At the PBEsol on rescaled r2SCAN geometries (VASP) level, P substituting for Ge at an extrinsic stacking fault (ESF) on (111) in Ge (space group Fd-3m, No. 227) (charge 0, with its carrier, as in a heavily doped crystal) (remark: not checked against measurements) shows a segregation energy at the site closest to the fault plane (negative = bound) of -0.004 eV and an E_seg at the most stable site near the fault, negative for binding of -0.026 eV.